First-principles data

Crystal; Symmetry; System; Functional; Remark; Result
Al₃Pd₂; P-3m1, No. 164; 0.2 at% Pd above stoichiometry; r2SCAN + dilute-defect thermodynamics; this method missed its lab check on diffusion in compounds; "effective activation energy at 300 °C of diffusion by the Al vacancy, formation plus migration (in the basal plane) 2.72 eV; effective activation energy at 300 °C of diffusion by the Pd vacancy, formation plus migration (in the basal plane) 3.78 eV; effective activation energy at 300 °C of diffusion by the Al interstitial, formation plus migration (in the basal plane) 2.07 eV; effective activation energy at 300 °C of diffusion by the Pd interstitial, formation plus migration (in the basal plane) 2.20 eV"
SrHfO₃ perovskite; -; epitaxial (001) film, -3% in-plane biaxial strain, I4/mcm symmetry; r2SCAN+rVV10; not checked against measurements; "strain energy relative to the stress-free cell 111.3 meV per formula unit; mean in-plane stress (positive if tensile) -8.2 GPa"
gas-phase reaction Y(iPr-fmd)3 + H2O → Y(OH)(iPr-fmd)2 + HiPr-fmd; -; iPr-fmd: N,N'-diisopropylformamidinato; ωB97M(2)//PBE0-D3(BJ); not checked against measurements; reaction enthalpy at 298 K 46.5 kJ/mol
an isolated pair of neutral Cr and Hf atoms; -; lowest electronic state found; scalar-relativistic r2SCAN; -; "highest occupied orbital energy (0.7 Å apart) -5.02 eV; highest occupied orbital energy (0.8 Å apart) -5.28 eV; highest occupied orbital energy (0.9 Å apart) -4.75 eV; highest occupied orbital energy (1 Å apart) -4.44 eV; highest occupied orbital energy (1.1 Å apart) -4.25 eV; highest occupied orbital energy (1.2 Å apart) -3.48 eV"
α-Al₂O₃; R-3c, No. 167; interstitial H complexed with interstitial H, charge -1, spin 1/2, about C1 symmetry, nucleus: O with 4 Al at 1.86 to 1.98 Å and 1 H at 2.04 Å, 2.04 Å from the atom with the most spin; r2SCAN on HSE06 geometries; "this charge is never the stable one; in a test radical the isotropic part was over 25% off the all-electron value"; "isotropic ¹⁷O hyperfine coupling a -40.6 MHz; axial ¹⁷O hyperfine coupling b (A∥ = a + 2b) -9.45 MHz"
isolated Ti atom on free-standing monolayer 1H-MoS₂ stretched biaxially by 2%, with two closest-spaced S vacancies on opposite faces; -; -; r2SCAN+rVV10; not checked against measurements; barrier to pass through the sheet from where it lands 2.78 eV
AlOs; Pm-3m, No. 221; B trapped at a vacancy of Al, B coordination: 8 Os + 6 Al; DFT (r2SCAN); rough, from a coarse k-mesh; relaxation volume -6.4 Å³
a free-standing (101) film of 6 cation layers cut from tetragonal (P42/nmc) Hf0.5Zr0.5O2; -; indexed on a 3.6 × 3.6 × 5.2 Å cell, Hf and Zr in alternate planes, bare, doped with 2 Y for Hf and 1 O vacancy per 45 Å² cell, dopants in the middle layers; LDA on r2SCAN+rVV10 geometries; "not checked against measurements; the doped film is only metastable"; "solution energy (taking up bixbyite Y2O3 and giving off monoclinic HfO2) -0.233 eV per Y; magnitude of the change on doping in the vacuum-level step 0.43 eV"
3C-SiC; F-43m, No. 216; missing Si atom complexed with N at the C position, S = 3/2 defect in 3C, Q = 0, ~C_3v; DD-PBE0 on HSE06 geometries; "a state with opposed spins is lower; not HSE06's ground state"; "net spin on all the C atoms 2.77 electrons; net spin on all the N atoms 0.07 electrons; net spin on all the Si atoms 0.17 electrons"
gas-phase reaction HfCp2(OtBu)2 → HfCp2(OH)(OtBu) + Me2C=CH2; -; -; transition-state theory on ωB97M-V//PBE0-D3(BJ); not checked against measurements; "log10 of the high-pressure rate constant in s⁻¹ (200 °C) -15.0; log10 of the high-pressure rate constant in s⁻¹ (300 °C) -10.0; log10 of the high-pressure rate constant in s⁻¹ (400 °C) -6.4"
V_O in a-InGaZnO₄ (cooling rate 3 K/ps); -; simulation cell of 168 atoms, sample ID 6, Fermi level at the conduction band bottom, energies vs. ½O₂; DFT (r2SCAN); "a learned potential made the glass; not checked against measurements"; "formation energy at the most stable site (charge +2) 1.99 eV; formation energy at the most stable site (charge 0) 2.88 eV"
amorphous phase of In-Ga-Zn-O with 1:3:6 cation stoichiometry; -; "Ga atom (neighbours O at 1.82, 1.83 and 1.91 Å; H at 1.60 Å; nearest metal Zn at 2.97 Å; 1.6 Å from the defect) at interstitial H (charge -1; as H on metal; nearest metals Ga at 1.6 Å, Zn at 2.0 Å, Zn at 2.1 Å, Zn at 3.2 Å and Zn at 3.3 Å)"; HSE06 on r2SCAN geometries; "such values missed their lab check; a learned potential made the glass; usually not the lowest form at this charge"; "quadrupole coupling C_Q of ⁷¹Ga 17.0 MHz; field-gradient asymmetry η 0.64"
a free-standing (001) film of 4 cation layers cut from monoclinic (P21/c) Hf0.5Zr0.5O2; -; Hf and Zr in alternate planes, bare; r2SCAN+rVV10; not checked against measurements; "surface energy (mean of both faces) 1.89 J/m2; energy relative to the bulk monoclinic (P21/c) phase 785.8 meV per cation; energy of the crystal that it was cut from relative to the bulk monoclinic (P21/c) phase 0.4 meV per cation; magnitude of the difference between its faces' vacuum levels 0.05 eV"
cyclo[CH(CH₂CH₃)CH₂CH₂CH₂CH₂] surface species on rhodium (111); -; -; detailed balance with unit sticking on rev-vdW-DF2; this method missed its lab check on binding energies; "log10 of the desorption rate constant in s⁻¹ (200 °C) 7.4; log10 of the desorption rate constant in s⁻¹ (300 °C) 9.0; log10 of the desorption rate constant in s⁻¹ (400 °C) 10.2"
tetragonal TiBaO₃; P4mm, No. 99; H at the O position, substitutional site 1b, coordination number 2 with Ti ligands, mean bond length at the site 2.05 Å; DFT (r2SCAN); the perfect host is probably unstable at 0 K; Bader charge of the H atom (defect charge +1) -0.65 e
amorphous Ga-Zn oxide (Ga:Zn = 1:2); -; "Ga atom (bonded to 4 O; 3.57 Å from the defect) at an O vacancy (charge 0; the missing O was bonded to 1 Ga and 2 Zn; nearest metals Ga at 1.5 Å, Zn at 1.6 Å, Zn at 2.0 Å, Ga at 3.1 Å and Zn at 3.6 Å)"; LAK on r2SCAN geometries; "such values missed their lab check; a learned potential made the glass"; quadrupole coupling C_Q of ⁷¹Ga 12.2 MHz
breakup of the free HfCl(NH₂)⁻ ion into separated HfCl and NH₂⁻ fragments; -; -; ωB97M-V//ωB97X-D3(BJ); not checked against measurements; dissociation energy at 0 K 4.52 eV
amorphous phase of In-Ga-Zn-O with 1:2:1 cation stoichiometry; -; "O atom (bonded to 2 Ga and 2 Zn; to 2 Ga and 1 Zn without the defect; 2.35 Å from the defect) at an O vacancy holding one H (charge -1; as H on metal; the missing O was bonded to 3 Ga; nearest metals Ga at 1.4 Å, Zn at 2.0 Å, Ga at 2.3 Å, Zn at 3.0 Å and Ga at 3.2 Å)"; DFT (r2SCAN); "not checked against measurements; a learned potential made the glass; metals trap two of the electrons, and in HSE06 such forms are almost never as stable as charge +1; without the cell's charged background, about 0.2 eV higher per unit of positive charge; with the core hole its sign may differ"; "initial-state O 1s binding-energy shift (relative to its element's mean in the defect-free film) -0.31 eV; initial-state O 1s binding-energy shift (relative to the same atom without the defect) -0.42 eV"
He–Sr pair (neutral atoms, isolated); -; state: lowest found, energy reference: free atoms; scalar-relativistic MP2; not checked against measurements; "interaction energy (2.2 Å apart) 0.679 eV; interaction energy (2.4 Å apart) 0.483 eV; interaction energy (2.6 Å apart) 0.356 eV; interaction energy (2.8 Å apart) 0.262 eV; interaction energy (3 Å apart) 0.190 eV; interaction energy (3.25 Å apart) 0.123 eV"
dissociation of adsorbed CH₃OH into adsorbed CH₃ and adsorbed OH on the Ru/Si-terminated (110) surface of CsCl-type RuSi; -; -; RPBE//rev-vdW-DF2; -; "activation barrier from the adsorbed reactant 1.33 eV; energy of the transition state relative to the gas-phase reactant 1.30 eV"
CH₂CH₂I on the (111) surface of platinum; -; -; rev-vdW-DF2; this method missed its lab check; formation energy (against CH4(g), HI(g) and H2(g)) 0.43 eV
the aqueous cleavage of the Si-N bond of Si(OH)3-NH2 (a cluster model of silicon nitride) by NH2OH (by its O); -; 3 further explicit waters, etchant at 1 mol/L, an alternative to the lowest path found, associative path; ωB97M-V/C-PCM//B3LYP-D4; "this method missed its lab check; ωB97M-V's Si-N barriers are far below those from measured etch rates"; Gibbs energy barrier at 25 °C (largest rise from the reactants or any minimum reached first) 67.4 kJ/mol
cyclo[CH(SiCl2)CHCHCHCH] adsorbed on Si-terminated tetragonal MoSi2(112); -; -; rev-vdW-DF2; the surface itself rearranges; "shortest bond from adsorbate Si to surface Mo 2.56 Å; shortest bond from adsorbate Si to surface Si 2.82 Å; shortest bond from adsorbate C to surface Si 1.94 Å; longest Cl-Si bond length within the adsorbate 2.17 Å; Si-C bond length within the adsorbate 1.91 Å; longest C-C bond length within the adsorbate 1.56 Å"
gaseous C5Me5H; -; name: pentamethylcyclopentadiene; PBE0-D3(BJ)//ωB97X-D3(BJ); -; "vertical ionization energy 7.12 eV; adiabatic ionization energy 6.87 eV"